First-principles data

InGa3N3As [Cm, #8] (+3% (010) biaxial strain) was studied in GFN1-xTB (tight binding), where its energy relative to the unstrained cell equals 13.24 meV/atom and its mean in-plane stress, positive in tension equals 4.204 GPa.
Within DFT (LDA), ordered MgS0.5Se0.5 [P-4m2, #115] ([001] axis strained uniaxially by +2.4%) is found to have an energy relative to the unstrained cell of 1.122 meV/atom and a uniaxial stress, positive in tension of 0.683 GPa.